First-principles data

- interstitial H2O (molecular or as 2 OH) in a-In-Ga-Zn-O with In:Ga:Zn = 5:1:6, at a site beside a void where it rests at charge 0 as a whole molecule, with O bonded to Zn at 2.05 Å, Zn at 2.29 Å: HSE06 (relaxed in HSE06) (remark: a learned potential made the glass; not checked against measurements, and a related check on crystals missed; one site in one model) E(2 OH) − E(intact molecule) 0.03 eV